Simulation summary

| Formula | System | Method | Remark | Result |
|---|---|---|---|---|
| a-Si₃N₄ surface bearing 4.3 NH₂ groups and 4.3 NH groups per nm² | reaction N-H* + SiH(NMe2)3 → N-SiH(NMe2)2* + HNMe2 (SiH(NMe2)3 = tris(dimethylamino)silane), 1.16 nm² periodic slab model | r2SCAN+rVV10 | one patch of a glass that a learned potential made; the slab has a lower form | H-N distance at the transition state (a bond that the reaction forms) 1.22 Å; Si-N distance at the transition state (a bond that the reaction forms) 2.29 Å; N-H distance at the transition state (a bond that the reaction breaks) 1.37 Å; Si-N distance at the transition state (a bond that the reaction breaks) 1.86 Å; lower bound on the transition state's imaginary frequency 1050 cm-1; zero-point correction to the transition-state energy (relative to the separated reactants) -0.03 eV |
| clean TiN (100) facet | reaction Ru(EtCp)(dmpd) → C14H19Ru* + H* (by C-H scission, with the H going to the surface's N; Ru(EtCp)(dmpd) = (2,4-dimethylpentadienyl)(ethylcyclopentadienyl)ruthenium), 1.16 nm² periodic slab model | r2SCAN+rVV10 | - | H-N distance at the transition state (a bond that the reaction forms) 1.29 Å; C-H distance at the transition state (a bond that the reaction breaks) 1.45 Å; lower bound on the transition state's imaginary frequency 1256 cm-1 |
| methyl-functionalized amorphous SiO₂ (model of SiOCH) with 2.8 Si-CH₃/nm² and 1.4 OH/nm² | reaction O-H* + BuCN → O-(BuCN·H)* (BuCN = pentanenitrile), 1.45 nm² periodic slab model | r2SCAN+rVV10 | one patch of a glass that a learned potential made; the slab may have a lower form | H-N distance at the transition state (a bond that the reaction forms) 1.08 Å; C-O distance at the transition state (a bond that the reaction forms) 2.19 Å; O-H distance at the transition state (a bond that the reaction breaks) 1.67 Å; lower bound on the transition state's imaginary frequency 698 cm-1; zero-point correction to the transition-state energy (relative to the separated reactants) -0.04 eV |